ZnTeO4 in Pnc2 by r2SCAN (remark: signs depend on the cell's orientation) -> piezoelectric stress coefficient (e15) 0.21 C/m², piezoelectric stress coefficient (e24) -0.06 C/m², piezoelectric stress coefficient (e31) -0.05 C/m², piezoelectric stress coefficient (e32) 0.29 C/m², piezoelectric stress coefficient (e33) 0.52 C/m²